Computed values

Q: What does DFT (r2SCAN) give for Hf₂Pt₉Sn [P4/mmm]?
A: The colour CIELAB (L*) is 81, the colour CIELAB (a*) is 0.00, the colour CIELAB (b*) is -1 and the colour CIELAB (C*) is 1.

Task: estimate the DFT (r2SCAN) result for LuCuSn [P6₃mc].
Answer: colour CIELAB (L*) 81, colour CIELAB (a*) -2, colour CIELAB (b*) 8 and colour CIELAB (C*) 8

Q: What does DFT (r2SCAN) give for PdPtCu₂ [Fm3̄m]?
A: The colour CIELAB (L*) is 83, the colour CIELAB (a*) is 0.00, the colour CIELAB (b*) is 4 and the colour CIELAB (C*) is 4.

Task: estimate the DFT (r2SCAN) result for Sr₈Pt₂Au₃ [Cmmm].
Answer: colour CIELAB (L*) 80, colour CIELAB (a*) 1, colour CIELAB (b*) 18 and colour CIELAB (C*) 18

Task: estimate the DFT (r2SCAN) result for DyRhSn [P6̄2m].
Answer: colour CIELAB (L*) 75, colour CIELAB (a*) -2, colour CIELAB (b*) 0.00 and colour CIELAB (C*) 2

Q: What does DFT (r2SCAN) give for MgZrIn [Amm2]?
A: The colour CIELAB (L*) is 75, the colour CIELAB (a*) is -1, the colour CIELAB (b*) is 1 and the colour CIELAB (C*) is 2.

Task: estimate the DFT (r2SCAN) result for SrMgSn [P6₃mc].
Answer: colour CIELAB (L*) 82, colour CIELAB (a*) -3, colour CIELAB (b*) 7 and colour CIELAB (C*) 8

Task: estimate the DFT (r2SCAN) result for Pb₈Te [I4/mmm].
Answer: colour CIELAB (L*) 86, colour CIELAB (a*) 2, colour CIELAB (b*) -2 and colour CIELAB (C*) 3

Task: estimate the DFT (r2SCAN) result for HfPd₂ [Cmcm].
Answer: colour CIELAB (L*) 74, colour CIELAB (a*) 1, colour CIELAB (b*) 3 and colour CIELAB (C*) 3

Q: What does r2SCAN+rVV10 give for BaAuF [Cmcm]?
A: The colour CIELAB (L*) is 64, the colour CIELAB (a*) is -1, the colour CIELAB (b*) is -8 and the colour CIELAB (C*) is 8.

Q: What does DFT (r2SCAN) give for La₄PdIn₁₂ [Im3̄m]?
A: The colour CIELAB (L*) is 86, the colour CIELAB (a*) is 0.00, the colour CIELAB (b*) is 5 and the colour CIELAB (C*) is 5.

Task: estimate the DFT (r2SCAN) result for AgAu2Zn3 [Cmmm].
Answer: colour CIELAB (L*) 87, colour CIELAB (a*) 3, colour CIELAB (b*) 6 and colour CIELAB (C*) 7

Q: What does DFT (r2SCAN) give for Ta2Rh5Al [Pbam]?
A: The colour CIELAB (L*) is 79, the colour CIELAB (a*) is 0.00, the colour CIELAB (b*) is -1 and the colour CIELAB (C*) is 1.

Q: What does DFT (r2SCAN) give for Mg₆AgZn [I4/mmm]?
A: The colour CIELAB (L*) is 95, the colour CIELAB (a*) is 0.00, the colour CIELAB (b*) is -1 and the colour CIELAB (C*) is 1.

Task: estimate the DFT (r2SCAN) result for VCr₂Ir₃ [Cmmm].
Answer: colour CIELAB (L*) 84, colour CIELAB (a*) 0.00, colour CIELAB (b*) 0.00 and colour CIELAB (C*) 0.00

Task: estimate the DFT (r2SCAN) result for Sm₂Ni₃Si₅ [Ibam].
Answer: colour CIELAB (L*) 75, colour CIELAB (a*) 0.00, colour CIELAB (b*) 1 and colour CIELAB (C*) 1

Q: What does DFT (r2SCAN) give for YScGa₆ [P4/mmm]?
A: The colour CIELAB (L*) is 87, the colour CIELAB (a*) is -2, the colour CIELAB (b*) is 0.00 and the colour CIELAB (C*) is 2.

Task: estimate the DFT (r2SCAN) result for La₄SiN₂ [Cmcm].
Answer: colour CIELAB (L*) 68, colour CIELAB (a*) 6, colour CIELAB (b*) -1 and colour CIELAB (C*) 7

Q: What does DFT (r2SCAN) give for Y₂RuGa₃ [R3̄m]?
A: The colour CIELAB (L*) is 76, the colour CIELAB (a*) is 3, the colour CIELAB (b*) is 4 and the colour CIELAB (C*) is 5.

Task: estimate the DFT (r2SCAN) result for Ni₃Zn₂Al [P4/mmm].
Answer: colour CIELAB (L*) 78, colour CIELAB (a*) 1, colour CIELAB (b*) 15 and colour CIELAB (C*) 15

Task: estimate the DFT (r2SCAN) result for BaNiGe [C2/m].
Answer: colour CIELAB (L*) 69, colour CIELAB (a*) 5, colour CIELAB (b*) 3 and colour CIELAB (C*) 6

Q: What does DFT (r2SCAN) give for SrAl [Cmcm]?
A: The colour CIELAB (L*) is 73, the colour CIELAB (a*) is 2, the colour CIELAB (b*) is 4 and the colour CIELAB (C*) is 4.

Q: What does r2SCAN+rVV10 give for SrCaCuSe₃ [Cmcm]?
A: The colour CIELAB (L*) is 39, the colour CIELAB (a*) is -6, the colour CIELAB (b*) is -13 and the colour CIELAB (C*) is 14.

Task: estimate the DFT (r2SCAN) result for TmRhB₄ [Pbam].
Answer: colour CIELAB (L*) 71, colour CIELAB (a*) 2, colour CIELAB (b*) -1 and colour CIELAB (C*) 2